Calculated properties

dried amorphous SiO₂ surface with strained, exposed Si and a free OH density of 1.4 nm⁻², Cl atom (bonded to Si of the surface) of reacted SiCl4 (split into Cl3Si (on O) and Cl (on Si)), coverage 0.69 per nm² / r²SCAN+rVV10 (remark: one small patch, and a learned potential made the glass; the surface is metastable, as it has a lower form; other products may be lower) / adsorbate–surface Cl–Si bond length: 2.03 angstrom / perpendicular height above the outermost heavy atom of the adsorbate-free substrate: 0.3 angstrom
surface reaction CF₃CO_ads → CF₃_ads + CO_ads on Rh(111) with an I precoverage of 4.0 × 10¹⁴ atoms/cm², 1.01 nm² cell / r²SCAN+rVV10//rev-vdW-DF2 (remark: not checked against measurements; the slab's lower magnetic state isn't used) / energy of reaction with all species adsorbed separately: -0.95 eV
InGaZnO4 in P2/m, Hf on In's site next to interstitial O, Ga and Zn ordered in rows, charge 0, spin 1/2, on the In site with 6 O at a mean 2.19 Å, about Cs symmetry, nucleus: Hf with 7 O at 2.08 to 2.19 Å, part of the defect, 2.08 Å from the atom with the most spin / HSE06 (remark: this charge is never the stable one) / spin density integrated over the atom's Voronoi cell: -0.019 electrons / s contribution to the site's PAW-sphere spin magnetisation: -0.001 electrons / p-orbital spin population in the atom's PAW sphere: -0.001 electrons / d-projected spin magnetization within the atom's PAW sphere: -0.018 electrons
Ru(0001), with a quarter layer of O in hcp hollows (2×2), C atom (bonded to 2 H and 2 C) of intact adsorbed (2,4-dimethylpentadienyl)(ethylcyclopentadienyl)ruthenium, coverage 0.99 per nm² / PBEsol ΔSCF on r²SCAN+rVV10 geometries (remark: not checked against measurements; the hole is probably overscreened in this small cell) / core-level C 1s binding-energy shift (relative to C bonded to 2 H and 2 C in gaseous Ru(EtCp)(dmpd), after adding the adsorbate-free surface's work function): -0.01 eV
gaseous CF3OCH3⁺, doublet, cation of: methyl trifluoromethyl ether / ωB97X-D3(BJ) / C-H bond length (min.): 1.088 angstrom / largest bond distance r(C–H): 1.120 angstrom / C-O bond length (min.): 1.364 angstrom / largest bond distance r(C–O): 1.523 angstrom / C-F bond length (min.): 1.285 angstrom / largest bond distance r(C–F): 1.300 angstrom
a-Al₂O₃ (7.2 OH/nm²), C atom (bonded to N and 2 C; one of 2 alike) of intact adsorbed benzotriazole, coverage 0.90 per nm² / r²SCAN+rVV10 (remark: one small patch, and a learned potential made the glass; the surface is metastable, as it has a lower form) / bond distance R(C–N): 1.37 angstrom / smallest bond length d(C–C): 1.40 angstrom / upper end of the C–C bond-length range: 1.41 angstrom / perpendicular height above the outermost heavy atom of the adsorbate-free substrate: 1.0 angstrom
gas-phase reaction ZrEt(OMe)3 → ZrEt(OMe)2 + OMe / a collision-limit estimate on ωB97M-V//PBE0-D3(BJ) (remark: not checked against measurements) / log10 of the upper limit to the high-pressure-limit rate constant (s⁻¹) at 200 °C: -35.0 / log10 of the upper limit to the high-pressure-limit rate constant (s⁻¹) at 300 °C: -25.6 / log10 of the upper limit to the high-pressure-limit rate constant (s⁻¹) at 400 °C: -18.9
monoclinic HfO₂, N substitutional on O complexed with a C substitutional on O (NO–CO), charge +2, spin 1/2, on the O site with 3 Hf at a mean 2.08 Å and the O site with 3 Hf at a mean 2.08 Å, about C1 symmetry, nucleus: Hf with 6 O at 2.03 to 2.21 Å and 1 N at 2.37 Å, 3.5 Å from the atom with the most spin / r²SCAN on HSE06 geometries (remark: hardly checked against measurements for such a metal; the orbital term is left out, and may be large; the isotropic part lacks core polarization) / isotropic component of the ¹⁷⁷Hf hyperfine tensor: 4.56 MHz / ¹⁷⁷Hf anisotropic hyperfine parameter b (A∥ = a + 2b): 1.42 MHz